Li4Ni3Ti3Nb2O16 (Cm) by Meep, on r2SCAN+U with the gap of HSE06 -> extinction ratio of the wire grid at 365 nm 0.3 dB, wire-grid polarizer transmittance at 365 nm 96 %